formula; space group; system; method; result
CrMn3Ge4; R3; -1.2% [0001] uniaxial strain; PET-OMat-S (machine-learned potential); "energy relative to the unstrained cell 1.382 meV/atom; uniaxial stress, positive in tension -2.578 GPa"
WMo7N8; P-6m2; +1.6% biaxial (0001) strain at constant perpendicular cell length; PET-OMat-S (machine-learned potential); "energy relative to the unstrained cell 12.74 meV/atom; mean in-plane stress, positive in tension 12.12 GPa"
B1 LiCl; -; (110) in-plane biaxial strain of +2%; PET-OMAD-S (machine-learned potential); "energy relative to the unstrained cell 2.836 meV/atom; mean in-plane stress, positive in tension 1.370 GPa"
zeta-Mn2N; Pbcn; +2.4% uniaxial strain along [001]; PET-OMat-S (machine-learned potential); "energy relative to the unstrained cell 3.569 meV/atom; uniaxial stress, positive in tension 4.980 GPa"